According to r²SCAN, the (110) surface of SrBr2 (P4/n) has a surface energy per unit area of 0.29 J m-2.
At the r²SCAN level, a (012) slab of MnCo (Imma) shows a surface energy per unit area of 2.07 J m-2.
At the r2SCAN+U level, a (111) slab of V<sub>2</sub>SiO<sub>4</sub> (Fd-3m) shows a surface energy per unit area of 2.08 J m-2.
At the r²SCAN level, a (110) slab of Co<sub>5</sub>Al<sub>4</sub>Si (P4/mmm) shows a surface energy per unit area of 2.13 J m-2.
According to r²SCAN, a (0001) slab of BaY<sub>2</sub>MnHPO<sub>2</sub>F<sub>2</sub> (R3m) (remark: may be polar) has a surface energy per unit area of 1.69 J m-2.
According to r²SCAN, a (112) slab of FeGa (P4/mmm) has a surface energy per unit area of 1.40 J m-2.
According to r2SCAN+rVV10, a (10-17) slab of Bi<sub>2</sub>Sb<sub>2</sub>Te<sub>3</sub> (R-3m) has a surface energy per unit area of 0.42 J m-2.
At the r²SCAN level, a (01-11) slab of LiAg<sub>2</sub>Cl<sub>3</sub> (P-3m1) shows a surface energy per unit area of 0.24 J m-2.
At the r2SCAN+rVV10 level, the (201) surface of BiPaCl8 (Pnma) shows a surface energy per unit area of 0.09 J m-2.
At the r²SCAN level, the YTh₂MnC₃ (101) surface (No. 123) shows a surface energy per unit area of 1.39 J m-2.
According to r2SCAN+rVV10, the (001) surface of Tl8In6Se11 (Cm) has a surface energy per unit area of 0.29 J m-2.
According to r²SCAN, a (113) slab of LaFe<sub>5</sub>P<sub>3</sub> (Cmcm) has a surface energy per unit area of 1.43 J m-2.